| Formula | Space group | Functional | Average volume per atom [Å³/atom] |
|---|---|---|---|
| C<sub>3</sub>Hf<sub>5</sub>N<sub>3</sub>Zr | Cm | GGA-PBEsol | 11.9 |